Compound	Space group	Case	Theory	Remark	Result
rock salt Zn0.67Mg0.33O with Zr on 2.08% of the cation sites and compensating vacancies on 2.08% of the cation sites	-	stress-free, one quasi-random Zn30Mg16ZrO48 cell	r²SCAN+rVV10	-	volume per cation site 19.11 Å³
Si$_4$O$_5$N$_2$/Si(001) stack	-	O atom (bonded to 3 Si at 1.75 to 1.92 Å; 4.7 Å from the defect's centre; 0.7 Å into the amorphous Si4O5N2 from the interface) at an N vacancy (charge +1; 1.6 Å into the amorphous Si4O5N2 from the interface) in a stack	r²SCAN ΔSCF on HSE06 geometries	atoms' shifts narrowly missed their lab check; one small model of the interface	core-level O 1s binding-energy shift (relative to the mean line inside the amorphous Si4O5N2 without the defect) 1.16 eV
HCl/Si(111)-(2×2) (adatoms plus rest atoms) at 5.9 HCl nm⁻², from the clean surface	-	1.53 nm² slab cell	HSE06//r²SCAN+rVV10	a rebuilt layer, which a real surface needn't reach; r2SCAN+rVV10 missed its lab check on level shifts	shift of the vacuum level from the unmodified surface (against the potential deep in the slab) 0.46 eV
uncovered (111) face of copper	-	N atom (bonded to C and W, and to Cu of the surface) of intact adsorbed W(NtBu)2(NMe2)2, adsorption density 0.67 nm⁻²	r²SCAN+rVV10	-	bond length N-C 1.47 Å; bond length N-W 1.80 Å; bond length N-Cu (to the surface) 2.34 Å; height above the adsorbate-free surface's top heavy atom 2.6 Å
IGZO	P2/m	indium-site hafnium next to interstitial fluorine, ordered cation arrangement, at the In site with 6 O nearest neighbours, mean distance 2.19 Å, net magnetization 1 μB in charge state +1 and 0 μB in charge state 0, metastable structure in charge state 0	HSE06 + one-dimensional multiphonon theory	other routes probably dominate; such values missed their lab check badly, and real capture can be far faster	direct multiphonon capture cross-section at 150 K (hole capture at charge 0) 4.9e-17 cm²; direct multiphonon capture cross-section at 450 K (hole capture at charge 0) 2.1e-17 cm²; direct multiphonon capture coefficient at 300 K (hole capture at charge 0) 2.4e-10 cm³/s; activation energy of the capture cross-section near 300 K (hole capture at charge 0) -0.02 eV
SiH$_4$ on iridium(111) with a Me-amd precoverage of 2.5 per nm²	-	1.61 nm² cell, Me-amd: N,N'-dimethylacetamidinate	RPBE//rev-vdW-DF2	the same calculation in rev-vdW-DF2 missed its lab check on clean surfaces; a pose with a barely broken bond is lower; an adsorbed state may be short-lived; only a state on top of the layer, and a chemisorbed one may have been missed; it may split as it lands	adsorption energy (negative if bound) 0.23 eV
wurtzite gallium nitride	P6$_3$mc	gallium-site aluminum next to gallium-site iron, charge 0, spin 5/2, about C1 symmetry, nucleus: Ga with 4 N at 1.94 to 1.95 Å, 3.18 Å from the atom with the most spin, the lower in isotropic coupling's size of 2 such	PBEsol on HSE06 geometries	-	quadrupole coupling eQVzz/h of ⁶⁹Ga 3.88 MHz; net spin on the atom (in its Voronoi cell) 0.013 electrons
stibnite antimony trisulfide	Pnma	antimony-site tin, substitutional on Wyckoff letter c (multiplicity 4), sulfur coordination number 5, mean neighbour distance 2.70 Å	DFT-HSE06	not checked against measurements	transition level above valence band (+1/-1) 0.64 eV; transition level below conduction band (+1/-1) 1.19 eV
gaseous SiH2(py)	-	name: dihydrido(pyridine)silicon	G0W0@ωB97X-D3(BJ)//ωB97X-D3(BJ)	-	binding energy of occupied level 1 (counted from the highest, with levels of like energy grouped) 7.0 eV; binding energy of occupied level 2 (counted from the highest, with levels of like energy grouped) 10.5 eV; binding energy of occupied level 3 (counted from the highest, with levels of like energy grouped) 10.6 eV; binding energy of occupied level 4 (counted from the highest, with levels of like energy grouped) 11.6 eV; binding energy of occupied level 5 (counted from the highest, with levels of like energy grouped) 12.2 eV; binding energy of occupied level 6 (counted from the highest, with levels of like energy grouped) 14.0 eV
RuCp2 adsorbed on bare tetragonal W2N(001), of the β-Mo2N type	-	molecular adsorbate, areal density 0.68 nm⁻²	vdW-DF2	partly dissociated, with a bond stretched by over 18%; the surface is metastable, as it has a lower form	shortest bond from adsorbate Ru to surface W 2.46 Å
amorphous Si3N4 with 4.3 F and 4.3 NH per nm²	-	etch step H(g) → H (on the site's neighbour N), with the surface's Si-N parted (the first reaction of H• near the Si-N back bond of (*N)2SiF2; once the site has reacted with 1 HF), near the site: one N that starts bonded to Si at 1.72, Si at 1.74 and Si at 1.77 Å, 1.16 nm² cell	rev-vdW-DF2//r²SCAN+rVV10	not checked against measurements; one patch of a glass that a learned potential made; one site of one small amorphous model; the surface is metastable, as it has a lower form	adsorption energy before reaction (negative if bound) -0.11 eV
bare Rh(111)	-	O atom (in C3NiO3; bonded to C; O-C 1.14 Å) of the adsorbed product of the step Ni(CO)4 → Ni(CO)3* + CO*, coverage 1.01 per nm²	r²SCAN+rVV10	the product may have lower forms	height above the adsorbate-free surface's top heavy atom 4.9 Å
GaS monolayer on a polar CuGaP$_2$Se$_6$ monolayer	-	√3×√3 overlayer rotated by 30° on a 1×1 polar layer strained to match it, the polar layer's out-of-plane polarization pointing into GaS, which sits on the side holding the Cu	HSE06 on r²SCAN+rVV10 geometries	not checked against measurements	valence band maximum relative to the vacuum above (at Γ in the supercell's folded zone) -5.860 eV; share of the valence band maximum on layer 1 from the bottom 100 %; share of the valence band maximum on layer 2 from the bottom 0.00 %; conduction band minimum relative to the vacuum above (at Γ in the supercell's folded zone) -3.875 eV; share of the conduction band minimum on layer 1 from the bottom 92 %; share of the conduction band minimum on layer 2 from the bottom 8 %
diffusion of the pair of substitutional Ag and a vacancy on Si sites in bulk C11b MoSi2	-	-	DFT-PBEsol	not checked against measurements	migration barrier 0.80 eV
baddeleyite (zirconia)	-	oxygen-site carbon next to zirconium-site gallium, charge +2, spin 1/2, on the O site with 3 Zr at a mean 2.09 Å, about C1 symmetry, nucleus: Zr with 6 O at 2.02 to 2.28 Å and 1 C at 2.68 Å, 2.68 Å from the atom with the most spin	DD-PBE0 on HSE06 geometries	the isotropic part lacks core polarization	axial ⁹¹Zr hyperfine coupling b (A∥ = a + 2b) -8.36 MHz
cleavage of C$_2$H$_4$* into CH$_2$CH* and H* on Al/Cu-terminated η2-CuAl(001) (setting with b shortest and a longest)	-	-	r²SCAN+rVV10//rev-vdW-DF2	not checked against measurements	reaction energy (each species adsorbed separately) 1.00 eV
w-aluminum nitride	-	aluminum-site lithium next to aluminum-site magnesium, charge-state-specific ground-state geometry	DFT-HSE06	the pair may not be bound; not checked against measurements	transition level above valence band (-1/-2) 1.59 eV; pressure coefficient of the transition level's height above the valence band (-1/-2) -2 meV/GPa; pressure coefficient of the transition level's depth below the conduction band (-1/-2) 46 meV/GPa
reaction Ni(CH2CHCH2)(Cp)* → Ni(CH2CHCH)(Cp)* + H* on Al/Ni-terminated NiAl(110) precovered with 12.8 Al per nm²	-	slab cell with a surface area of 0.94 nm²	harmonic transition-state theory on r²SCAN+rVV10//rev-vdW-DF2	the same calculation in rev-vdW-DF2 missed its lab check on clean surfaces' barriers; the surface itself rearranges; may be too fast, as any rise to the separated fragments isn't counted	log10 of the forward rate constant in s⁻¹ (200 °C) 4.1; log10 of the forward rate constant in s⁻¹ (300 °C) 5.6; log10 of the forward rate constant in s⁻¹ (400 °C) 6.7; log10 of the reaction probability per collision from the gas (300 °C) 0.0
F_O in amorphous In-Ga-Zn-O (In:Ga:Zn = 2:1:3)	-	O site, d(Zn–O) = 1.85, 2.10 Å and d(In–O) = 2.15 Å in the defect-free cell	DFT-r2SCAN	a learned potential made the glass; not checked against measurements; one site in one model	Fermi level, counted upwards from the conduction band minimum, at which the ion takes two electrons and parts into a neutral O vacancy and a distant ion (charge +1) 0.93 eV
the gas-phase ion-pair formation e⁻ + HfH(NMe2)2 → HfH(NMe2)⁻ + NMe2⁺ (rearranged) + e⁻	-	-	PBE0-D3(BJ)//ωB97X-D3(BJ)	not checked against measurements	thermochemical threshold energy at 0 K 9.66 eV
Pt_4 cluster on a 1T-PtSe$_2$ monolayer	-	lowest-energy structure found, unreacted with the surface	rev-vdW-DF2	the same calculation in r2SCAN+rVV10 missed its lab check; rests on an intact structure that is metastable against reacting with the surface	binding energy per atom against isolated adatoms (positive if bound) 0.81 eV; energy to detach one atom as an isolated adatom 1.50 eV; energy per atom relative to the bulk metal 1.88 eV; energy to split into adsorbed clusters of 2 and 2 atoms 2.02 eV
reaction Ru(acac)2(CO)2* + O* → Ru(acac)(CO)2* + CH3C(O)2CHC(CH3)O* on Ru(0001) precovered with 5.0 O per nm²	-	1.59 nm² cell, acac: acetylacetonate	r²SCAN+rVV10//rev-vdW-DF2	the same calculation in rev-vdW-DF2 missed its lab check on clean surfaces' barriers; a lower path, on which other bonds change too, may exist; only an estimate, as no saddle converged; the clean surface's cell may differ in width; the clean surface's value is doubtful	energy of the transition state less that on the clean surface, both relative to the gas 1.22 eV
a-HfO$_2$/a-InGa$_3$Zn$_2$O$_8$ stack	-	Hf atom (bonded to 7 O at 2.00 to 2.44 Å; 3.0 Å from the defect's centre; 3.1 Å into the amorphous HfO2 from the interface) at an O vacancy (charge +2; 1.1 Å into the amorphous HfO2 from the interface) in a stack	HSE06 ΔSCF	atoms' shifts narrowly missed their lab check; one small model of the interface; includes a wider rearrangement of the stack; the frozen core made Hf's shifts 21% too large in test molecules	core-level Hf 4f binding-energy shift (relative to the same atom without the defect) 0.53 eV
otherwise H-covered diamond(111) surface	-	reaction BH2* → BH* + H* (decomposition of an adsorbed fragment; the group's H moves to a surface C atom that is two bonds from its site) at two neighbouring top atoms (C-BH2 and bare C), A$_{cell}$ = 0.88 nm²	HSE06-D3(BJ)//r²SCAN+rVV10	its k-points omit Γ, so the gap may be too wide	theoretical gap of the thin slab with its surface states (before the step) 2.69 eV; highest occupied level of the slab (before the step, relative to vacuum) -4.56 eV; lowest unoccupied level of the slab (before the step, relative to vacuum) -1.87 eV; theoretical gap of the thin slab with its surface states (at the transition state) 2.23 eV; theoretical gap of the thin slab with its surface states (with the products adsorbed) 2.66 eV